r²SCAN, from the Fermi surface run on Mo2BC (molybdenum boron carbide) [Cmcm] finished: mean plasma frequency = 4.84 eV
r2SCAN run on Au2HgP2 [Cmcm] finished: volume = 21.0 Å³ per atom